LiCa2Ni2 (space group R-3m) / r2SCAN meta-GGA / B0 22 GPa
Zn2VO4 (space group Imma) / r2SCAN+U / B0 182 GPa
ThSn2O6 (space group C2/m) / r2SCAN meta-GGA / B0 148 GPa
Rb3As2Cl9 (space group P63/mmc) / r2SCAN meta-GGA / B0 15 GPa